LAK run on Ge3Sn5 (space group Fmm2) (remark: doubtful: it includes the strain energy of another functional's geometry) finished: formation energy = 0.08 eV per atom
DFT-PBEsol run on ZrGa2Al (space group I-4m2, tetragonal) finished: formation energy = -0.55 eV per atom
DFT-HSE06 run on ScIn3Ga4O12 (space group C2/m, monoclinic) finished: formation energy = -2.05 eV per atom
PET-MAD-S 1.6 (machine-learned potential) run on TiNb2C2 (space group C2/c, monoclinic) finished: formation energy = -0.75 eV per atom
DFT (LDA) run on RbCuTe3 (space group C2/c, monoclinic) (remark: doubtful: it includes the strain energy of another functional's geometry) finished: formation energy = -0.34 eV per atom
DFT-PBEsol run on Ti2Ir3Sn2 (space group R3m, rhombohedral) finished: formation energy = -0.59 eV per atom
r2SCAN+rVV10 run on LaNi2Ga5 (space group Immm) finished: formation energy = -0.58 eV per atom
DFT-HSE06 run on ordered CdS0.5Se0.5 (space group I-42d, tetragonal) finished: formation energy = -0.75 eV per atom